{"compound": "amorphous MoO3 with 4.1 OH per nm² (a model of molybdenum's native oxide) versus amorphous SiO2 with 4.1 OH per nm²", "system": "initial uptake of HfCl4 after the inhibitor acetic acid (100 Pa; a layer with a one-molecule gap in each cell wherever it stays), precursor at 10 Pa", "method": "transition-state theory on optB88-vdW//r2SCAN+rVV10 (no better than guessing on published processes)", "remark": "r2SCAN+rVV10 missed its lab check on sticking probabilities; first steps on ideal surfaces, not a film's selectivity; one patch of a glass that a learned potential made; the slab has a lower form; this approach missed its lab check on selectivity; uptake on SiO2 may be too low; uptake on oxidised Mo is rough", "decimal log of the ratio of uptake rates on oxidized Mo and on SiO2 at 150 °C": 0.0}